When MgTiIrGa (F-43m) is calculated with r²SCAN shifted to the HSE06 gap, the static index of refraction (electronic only) is 4.24, the electronic part of the relative permittivity (ε_el) is 17.9, the n at 589 nm is 6.51, the threshold energy for direct absorption of 1 per micrometer is 1.80 eV, the calculated energy difference ΔE (absorption onset minus band gap) is 0.15 eV and the threshold energy for direct absorption of 10 per micrometer is 2.04 eV.
When La6Ge3TeS2 (C2/m) is calculated with HSE06, the calculated energy gap including spin-orbit interaction is 0.00 eV.
We ran r²SCAN on Mn3Ni7Ge2 (I4/mmm) and found that its bare plasma frequency ω_pl is 4.24 eV, its square root of the mean-square Fermi velocity is 4.42 ×10⁵ m/s, its product of electrical resistivity ρ and carrier mean free path λ is 16.0 ×10⁻¹⁶ Ω m², its lowest Drude plasma frequency is 3.68 eV, its largest principal plasma frequency is 4.50 eV and its product of bulk resistivity and mean free path (ρ_0λ) along the optimal axis is 13.8 ×10⁻¹⁶ Ω m².
We ran r²SCAN on Co6InAs4 (P-6m2) and found that its Co-3d N(E_F) per eV per Co atom is 0.73, its In-5s N(E_F) per eV per In atom is 0.13, its In-5p N(E_F) per eV per In atom is 0.11, its As-4s N(E_F) per eV per As atom is 0.033 and its As-4p N(E_F) per eV per As atom is 0.20.
When Ba2MgGa4Al3 (P-4m2) is calculated with r²SCAN, the 11 component of the elastic stiffness tensor in Voigt notation is 88.7 GPa, the 12 component of the elastic stiffness tensor in Voigt notation is 27.9 GPa, the 13 component of the elastic stiffness tensor in Voigt notation is 35.4 GPa, the 33 component of the elastic stiffness tensor in Voigt notation is 90.2 GPa, the 44 component of the elastic stiffness tensor in Voigt notation is 45.7 GPa and the 66 component of the elastic stiffness tensor in Voigt notation is 39.1 GPa.
We ran r²SCAN on PaSc₂NaO₆ (#146) and found that its hole effective mass in the ab plane is 3.5 m_0 and its c-axis hole effective mass is 6.7 m_0.
When ordered Ta₂.₅Nb₀.₅W₂ (#123) is calculated with r²SCAN, the first-neighbor distance r(Ta–W) is 2.78 angstrom and the first-neighbor distance r(Ta–Nb) is 2.86 angstrom.
When Sc5ZrIr4 (P4/mmm) is calculated with r²SCAN (remark: metallic, and in good metals electrons carry most of the heat), the B/G is 2.12, the longitudinal elastic wave velocity (v_l) is 4.60 km s⁻¹, the transverse elastic wave velocity v_t is 2.48 km s⁻¹, the average sound speed v_avg is 2.77 km s⁻¹, the Debye temperature (Θ_D) is 314 K and the glass limit of κ_lat is 0.77 W m⁻¹ K⁻¹.
We ran r²SCAN with spin–orbit coupling on ZrFr₂I₆ (#225) and found that its r2SCAN band gap with spin-orbit coupling is 1.87 eV.
When Ir₂CrTi₃ (#123) is calculated with r²SCAN, the bare plasma frequency ω_pl is 3.37 eV, the square root of the mean-square Fermi velocity is 3.41 ×10⁵ m/s, the product of electrical resistivity ρ and carrier mean free path λ is 15.8 ×10⁻¹⁶ Ω m², the lowest Drude plasma frequency is 2.39 eV, the largest principal plasma frequency is 3.77 eV and the product of bulk resistivity and mean free path (ρ_0λ) along the optimal axis is 12.4 ×10⁻¹⁶ Ω m².
When C₄H₈Cl₂N₈Zn (#2) is calculated with r²SCAN+rVV10, the first-neighbor distance r(N–H) is 1.01 angstrom, the first-neighbor distance r(C–N) is 1.17 angstrom, the first-neighbor distance r(Zn–N) is 1.94 angstrom and the first-neighbor distance r(Zn–Cl) is 2.25 angstrom.
We ran HSE06 on potassium hexabromohafnate (#14) and found that its calculated direct gap E_g^dir is 4.53 eV, its calculated energy gap including spin-orbit interaction is 4.31 eV and its calculated lowest direct bandgap including spin-orbit interaction is 4.31 eV.
When In₂Pt₂IrSc₅ (#127) is calculated with r²SCAN, the bare plasma frequency ω_pl is 2.80 eV, the square root of the mean-square Fermi velocity is 3.09 ×10⁵ m/s, the product of electrical resistivity ρ and carrier mean free path λ is 21.6 ×10⁻¹⁶ Ω m², the lowest Drude plasma frequency is 2.78 eV, the largest principal plasma frequency is 2.84 eV and the product of bulk resistivity and mean free path (ρ_0λ) along the optimal axis is 20.4 ×10⁻¹⁶ Ω m².
Measurements on UKCl5 (phase not stated) find a formation enthalpy of -353.3 kcal/mol (298 K). When UKCl₅ (#15) is calculated with r²SCAN+U, the formation energy from the elements is -2.14 eV/atom.
When Pd₂BaAsP (#139) is calculated with r²SCAN, the average volume per atom is 20.5 A^3/atom.
When AgCaGe (#44) is calculated with r²SCAN, the average volume per atom is 21.3 A^3/atom.